Simulation summary

formula & space group & system & functional & remark & result \\
\hline
Sr$_{2}$As(100) slab & I4/mmm, tetragonal & 11.9 Å film & HSE & - & work function 2.61 eV \\
Sc$_{3}$Co$_{2}$Si$_{4}$ & C2/m, monoclinic & - & GGA-PBEsol & without LO-TO splitting & highest zone-center phonon frequency 448 cm-1 \\